DFT results

compound, space group, functional, calculated energy band gap [eV]
Ir3Pd, Pm-3m, PBE, 0.00